crystal, space group, case, experiment, method, remark, result
CuAl2-type Zr2Fe, -, "(101)-oriented surface, film thickness 10.4 Å", -, DFT (PBEsol), -, mean density of states in a window of roughly ±0.2 eV centred on EF 1.268 states/eV per atom
Hf3CN2, "Immm, #71", "(010)-oriented surface, film thickness 9.1 Å", -, PET-MAD-S 1.6 (machine-learned potential), -, E_surf 1.62 J/m2
Hf4ZrSe10, C2/m, "sheet, 2 layers", -, PBE+D3(BJ), -, calculated minimum direct energy gap 0.893 eV
AlPO4, I-4, -, AlPO4 (phase not stated): optical gap 8.1 eV, DFT (PBEsol), -, calculated widest gap in the density of states around EF 5.761 eV; calculated energy of the lowest unoccupied state relative to the highest occupied state 5.761 eV
Sn2GeSiO8, C2/m, "neutral Ge-on-Sn antisite, 36-atom cell", -, DFT-LDA, -, average outward movement of the atoms coordinating the defect site -0.114 Å; maximum host-atom displacement 0.128 Å
ε-TiH2, "I4/mmm, #139", "ε_biaxial = +1.6%, strain plane (001)", -, DFT (PBEsol), "doubtful: the average over energy may be far from the value at the Fermi level itself, and can even change the other way", mean density of states in a window of roughly ±0.4 eV centred on EF 0.348 states/eV per atom
IrTe2, "C2/m, #12", -, -, DFT (PBEsol), doubtful: it includes the strain energy of another functional's geometry, formation energy -0.23 eV/atom
Al2In2GaAs2Sb3, "Pm, #6", -, -, DFT (PBE), doubtful: it includes the strain energy of another functional's geometry, formation energy -0.20 eV/atom